Computed values

formula	symmetry	system	functional	remark	result
Tl4AsF	R-3m	+3% strain applied along the [11-20] axis	PBE	-	near-Fermi-level density of states (DOS, window half-width ≈ 0.2 eV) 0.374 states/eV per atom
InGaNAs	R3m	ε_biax = +1.2% in the (0001) plane	PBEsol	-	near-Fermi-level density of states (DOS, window half-width ≈ 0.2 eV) 0.281 states/eV per atom
TiS	P-6m2	-	PBE	doubtful	near-Fermi-level density of states (DOS, window half-width ≈ 0.2 eV) 0.201 states/eV per atom
TaNbN2	Imm2	using the TaWN2 cell parameters	PBEsol	-	near-Fermi-level density of states (DOS, window half-width ≈ 0.2 eV) 0.080 states/eV per atom
KNaPbN2	P-4m2	+1.5% strain along [110], no Poisson relaxation	WC	doubtful	near-Fermi-level density of states (DOS, window half-width ≈ 0.2 eV) 0.190 states/eV per atom
CrS2	P-3m1	-2.4% strain applied along the [1-100] axis	rev-vdW-DF2	-	near-Fermi-level density of states (DOS, window half-width ≈ 0.2 eV) 0.678 states/eV per atom; avg. Fermi velocity vF 2.583 10⁵ m/s; electron spin polarization in an energy window around EF 85.80 %; maximum site-projected spin moment 2.273 Bohr magnetons; strain energy Es 3.805 meV per atom; axial stress under uniaxial loading (tensile positive) -2.882 GPa
Nb2Ti2CN3	Cmmm	-	revPBE	-	near-Fermi-level density of states (DOS, window half-width ≈ 0.2 eV) 0.396 states/eV per atom
TiCoNiGa	P4mm	using the TiCoNiAl cell parameters	r2SCAN	-	near-Fermi-level density of states (DOS, window half-width ≈ 0.2 eV) 0.421 states/eV per atom; avg. Fermi velocity vF 4.248 10⁵ m/s; electron spin polarization in an energy window around EF 27.84 %; maximum site-projected spin moment 1.294 Bohr magnetons
PtGe3Se3Te	P4/mmm	+1% uniaxial strain along [110]	r2SCAN	doubtful	near-Fermi-level density of states (DOS, window half-width ≈ 0.2 eV) 0.222 states/eV per atom
Mn2ZnTe3	P-3m1	-1% strain applied along the [0001] axis	PBE	-	near-Fermi-level density of states (DOS, window half-width ≈ 0.2 eV) 0.454 states/eV per atom; electron spin polarization in an energy window around EF 9.71 %; maximum site-projected spin moment 4.167 Bohr magnetons
YRu3GaBi	P-6m2	-	r2SCAN	-	near-Fermi-level density of states (DOS, window half-width ≈ 0.2 eV) 0.771 states/eV per atom; maximum site-projected spin moment 0.621 Bohr magnetons
ZnSnN2	P-6m2	-	PBE+D3(BJ)	doubtful	near-Fermi-level density of states (DOS, window half-width ≈ 0.2 eV) 0.263 states/eV per atom
Ti3V2N5	R-3m	at a pressure of 15 GPa	PBEsol	doubtful	near-Fermi-level density of states (DOS, window half-width ≈ 0.2 eV) 0.465 states/eV per atom
TiNbMo2	C2/m	+4.5% shear strain between [001] and [010]	r2SCAN	-	near-Fermi-level density of states (DOS, window half-width ≈ 0.2 eV) 1.036 states/eV per atom; avg. Fermi velocity vF 4.720 10⁵ m/s; strain energy Es 7.016 meV per atom; τ_shear 3.090 GPa
HfTaNbC3	P3m1	-	r2SCAN	-	near-Fermi-level density of states (DOS, window half-width ≈ 0.2 eV) 0.257 states/eV per atom
FeNiBAs	Pm	at a pressure of 6 GPa	PBEsol	-	near-Fermi-level density of states (DOS, window half-width ≈ 0.2 eV) 0.549 states/eV per atom; electron spin polarization in an energy window around EF -21.73 %; maximum site-projected spin moment 0.792 Bohr magnetons